Ba2 O6 Sn1 Zr1 in Fm-3m; DFT (LDA) (remark: doubtful: it includes the strain energy of another functional's geometry); formation energy per atom: -3.21 eV/atom
Al1 As3 In2 in Pm, +1.2% [100] uniaxial strain; DFT-PBEsol; computed Eg^dir: 0.174 eV
ordered ZnS0.5Se0.5 in R3m; DFT-PBE; mean atomic volume: 21.8 Å^3/atom
Cd1 Mg1 S1 Se1 in P3m1; DFT-PBE; softest optical mode frequency at q = 0 (negative if unstable): 49.99 cm-1; direction-averaged optical dielectric constant: 5.297; directionally averaged long-wavelength refractive index: 2.301